First-principles data

* Nb7Fe3B8 (space group P6/mmm): DFT-r2SCAN mean Bader basin volume (Nb) 12.2 Å³, mean Bader basin volume (Fe) 11.9 Å³, mean Bader basin volume (B) 9.7 Å³
* V6Fe5Ru (space group Immm): DFT-r2SCAN mean Bader basin volume (V) 10.4 Å³, mean Bader basin volume (Fe) 14.2 Å³, mean Bader basin volume (Ru) 18.8 Å³
* LiNpBr5 (space group C2/c): r2SCAN+U mean Bader basin volume (Li) 4.0 Å³, mean Bader basin volume (Np) 19.8 Å³, mean Bader basin volume (Br) 42.6 Å³
* Tl2ReI2Cl4 (space group C2/m): r2SCAN+rVV10 mean Bader basin volume (Tl) 30.9 Å³, mean Bader basin volume (Re) 14.4 Å³, mean Bader basin volume (I) 39.6 Å³, mean Bader basin volume (Cl) 28.4 Å³
* InGaBi (space group P21/m): r2SCAN+rVV10 mean Bader basin volume (In) 25.5 Å³, mean Bader basin volume (Ga) 20.7 Å³, mean Bader basin volume (Bi) 31.5 Å³
* Cr2Mn3C2 (space group C2/c): DFT-r2SCAN mean Bader basin volume (Cr) 10.5 Å³, mean Bader basin volume (Mn) 10.2 Å³, mean Bader basin volume (C) 10.0 Å³
* Sc2Pd5Au5 (space group C2/m): DFT-r2SCAN mean Bader basin volume (Sc) 9.9 Å³, mean Bader basin volume (Pd) 16.9 Å³, mean Bader basin volume (Au) 18.9 Å³
* Ti2FeCo (space group P4/mmm): DFT-r2SCAN mean Bader basin volume (Ti) 9.9 Å³, mean Bader basin volume (Fe) 16.5 Å³, mean Bader basin volume (Co) 16.8 Å³
* YZn9In2 (space group R-3m): DFT-r2SCAN mean Bader basin volume (Y) 16.7 Å³, mean Bader basin volume (Zn) 15.9 Å³, mean Bader basin volume (In) 22.3 Å³
* ordered Mg0.5Zn0.5Se (space group Pnma): r2SCAN+rVV10 mean Bader basin volume (Mg) 7.0 Å³, mean Bader basin volume (Zn) 15.3 Å³, mean Bader basin volume (Se) 41.8 Å³
* CaMg4Zn2 (space group Cmmm): DFT-r2SCAN mean Bader basin volume (Ca) 16.0 Å³, mean Bader basin volume (Mg) 15.1 Å³, mean Bader basin volume (Zn) 40.2 Å³
* KMgBO3 (space group P213): DFT-r2SCAN mean Bader basin volume (K) 19.6 Å³, mean Bader basin volume (Mg) 4.8 Å³, mean Bader basin volume (B) 1.7 Å³, mean Bader basin volume (O) 17.3 Å³
* ScIrSi3 (space group I4mm): DFT-r2SCAN mean Bader basin volume (Sc) 11.7 Å³, mean Bader basin volume (Ir) 28.1 Å³, mean Bader basin volume (Si) 13.7 Å³
* Sr3LaPt2 (space group C2/m): DFT-r2SCAN mean Bader basin volume (Sr) 29.7 Å³, mean Bader basin volume (La) 27.0 Å³, mean Bader basin volume (Pt) 50.5 Å³
* La3YCo8P8 (space group P4/mmm): DFT-r2SCAN mean Bader basin volume (La) 20.8 Å³, mean Bader basin volume (Y) 13.7 Å³, mean Bader basin volume (Co) 11.4 Å³, mean Bader basin volume (P) 17.6 Å³
* Mg2PdSn2 (space group C2/m): DFT-r2SCAN mean Bader basin volume (Mg) 7.5 Å³, mean Bader basin volume (Pd) 30.3 Å³, mean Bader basin volume (Sn) 32.2 Å³